Q: What does DFT (LDA) give for NaCl-type MgO with 6 Be substituted for Mg per 16 formula units (single SQS, zero stress, space group P1, pseudocubic axes with a ≤ b ≤ c) (remark: not checked against measurements; the rock-salt cell is probably only metastable; the rock-salt cell is far from its ideal form; includes local shifts around the defects)?
A: The average polar displacement of Mg along a is 0.070 angstrom, the average polar shift of Mg in the b direction is 0.036 angstrom, the average polar displacement of Mg along c is 0.080 angstrom and the ionic dipole moment per unit volume from formal charges is 38.4 μC cm⁻².

Task: estimate the DFT (PBEsol) result for NaCl-type MgO with 4 Be substituted for Mg per 16 formula units (one quasi-random atomic arrangement, (001) film strained +2% along both in-plane directions, symmetry P1, pseudo-cubic axes ordered a ≤ b) (remark: not checked against measurements; includes local shifts around the defects).
Answer: average polar displacement of Mg along a 0.059 angstrom, average polar shift of Mg in the b direction 0.062 angstrom, average polar displacement of Mg along c 0.064 angstrom and ionic dipole moment per unit volume from formal charges 52.4 μC cm⁻²

Task: estimate the DFT (LDA) result for NaCl-type MgO with 1 Be substituted for Mg per 16 formula units ((111) film at +2% biaxial strain, space group Cm, pseudocubic axes a ≤ b ≤ c) (remark: not checked against measurements; includes local shifts around the defects).
Answer: average polar displacement of Mg along a 0.018 angstrom, average polar shift of Mg in the b direction 0.019 angstrom, average polar displacement of Mg along c 0.019 angstrom and ionic dipole moment per unit volume from formal charges 12.1 μC cm⁻²

Task: estimate the DFT (LDA) result for a (110) rs-MgO/rs-BeO SL (period of 4 + 2 cation layers, stress-free P21 structure, a ≤ b in pseudocubic notation) (remark: not checked against measurements).
Answer: average polar displacement of Mg along a 0.000 angstrom, average polar shift of Mg in the b direction 0.000 angstrom, average polar displacement of Mg along c 0.160 angstrom and ionic dipole moment per unit volume from formal charges 47.1 μC cm⁻²

Q: What does DFT (LDA) give for NaCl-type MgO with 4 Sr substituted for Mg per 16 formula units (SG Cm, 1 SQS, stress = 0, pseudocubic a ≤ b ≤ c) (remark: not checked against measurements; includes local shifts around the defects)?
A: The average polar displacement of Mg along a is 0.005 angstrom, the average polar shift of Mg in the b direction is 0.005 angstrom and the average polar displacement of Mg along c is 0.042 angstrom.

Task: estimate the DFT (LDA) result for NaCl-type MgO with 2 Be substituted for Mg per 16 formula units (one quasi-random atomic arrangement, (001) film strained -1% along both in-plane directions, symmetry P1, pseudo-cubic axes ordered a ≤ b) (remark: not checked against measurements; includes local shifts around the defects).
Answer: average polar displacement of Mg along a 0.022 angstrom, average polar shift of Mg in the b direction 0.007 angstrom, average polar displacement of Mg along c 0.028 angstrom and ionic dipole moment per unit volume from formal charges 18.3 μC cm⁻²

Q: What does DFT (LDA) give for a (001) rs-MgO/rs-BeO SL (3 and 1 cation planes in turn, stress-free, space group Pmc21, pseudocubic axes a ≤ b) (remark: not checked against measurements; functionals give different space groups)?
A: The average polar displacement of Mg along a is 0.000 angstrom, the average polar shift of Mg in the b direction is 0.081 angstrom, the average polar displacement of Mg along c is 0.000 angstrom and the ionic dipole moment per unit volume from formal charges is 27.6 μC cm⁻².

Q: What does r²SCAN+rVV10 give for rock-salt MgO with 1 Be for Mg in 16 formula units ((111) film clamped to the lattice of NbN, space group Cm, pseudocubic axes a ≤ b ≤ c) (remark: not checked against measurements; includes local shifts around the defects)?
A: The average polar displacement of Mg along a is 0.018 angstrom, the average polar shift of Mg in the b direction is 0.024 angstrom, the average polar displacement of Mg along c is 0.024 angstrom and the ionic dipole moment per unit volume from formal charges is 14.3 μC cm⁻².